wurtzite GaN (P63mc), Cd on Ga's site next to Ge on Ga's site, charge +1, spin 1/2, about C1 symmetry, nucleus: Ga with 4 N at 1.93 to 1.95 Å, 1.95 Å from the atom with the most spin, the higher in isotropic coupling's size of 2 such; HSE06 hybrid DFT (remark: the isotropic part lacks core polarization); ⁶⁹Ga principal hyperfine coupling constant (smallest in magnitude) -84.1 MHz; intermediate-magnitude principal value of the ⁶⁹Ga hyperfine tensor -87.5 MHz; ⁶⁹Ga principal hyperfine coupling constant (largest in magnitude) -88.4 MHz
beta-Ga2O3, Cl_O-Li_Ga pair, charge 0, spin 1/2, on the Ga site with 4 O at a mean 1.84 Å and the O site with 3 Ga at a mean 1.91 Å, about C1 symmetry, nucleus: Ga with 4 O at 1.83 to 1.86 Å, 3.28 Å from the atom with the most spin; HSE06 hybrid DFT (remark: the isotropic part lacks core polarization); ⁶⁹Ga principal hyperfine coupling constant (smallest in magnitude) -18.1 MHz; intermediate-magnitude principal value of the ⁶⁹Ga hyperfine tensor -19.3 MHz; ⁶⁹Ga principal hyperfine coupling constant (largest in magnitude) -19.8 MHz